Computed values

According to r2SCAN+rVV10, LiSb3Te2 [P-3m1] has a volume per atom of 28.4 Å³/atom.